r2SCAN+rVV10 gives orthorhombic ZrTi$_2$O (space group No. 65) a Wulff shape elongation of 1.06, an equilibrium crystal shape (ECS) flatness of 1.008, a proportion of the equilibrium particle surface occupied by the dominant facet type of 22 %, an average surface energy γ$_{avg}$ of the Wulff particle of 2.37 J m-2, a formation energy of a 5 nm nanoparticle of -1.320 eV per atom and a Wulff crystal sphericity of 0.95. r2SCAN gives the cubic Ir$_3$Sn$_7$ (111) surface (space group No. 229) a surface energy γ of 0.78 J m-2. r2SCAN gives cubic Y$_3$InO$_6$ (space group No. 206) a D$_{calc}$ of 5.47 g/cc, an energy above the convex hull of competing phases of 30 meV atom⁻¹ and a cohesive energy of 6.52 eV per atom. r2SCAN gives hexagonal Zr$_5$NiSn$_3$ (space group No. 193) a D$_{calc}$ of 7.64 g/cc, an energy above the convex hull of competing phases of 27 meV atom⁻¹, a cohesive energy of 5.38 eV per atom and a DOS at E$_F$ of 0.89 per eV per atom. r2SCAN predicts that orthorhombic SrNi$_{10}$Sb$_6$ (space group No. 62) has a volume per atom of 17.1 Å3/atom. r2SCAN gives Zr15PoO32 (space group P1) a volume per atom of 12.0 Å3/atom. r2SCAN+rVV10 gives SiBr2F2 (space group C2/c) an elastic shear modulus of 5 GPa and a modulus of elasticity of 12 GPa. r2SCAN gives LaMg4Ir (space group P-62m) an elastic shear modulus of 25 GPa and a modulus of elasticity of 64 GPa.